Computed values

r²SCAN+SOC gives ordered Hf0.5Ti0.5TaGe [I4mm, no. 107] (remark: doubtful: it includes the strain energy of another functional's geometry) a formation energy from the elements of -0.56 eV/atom.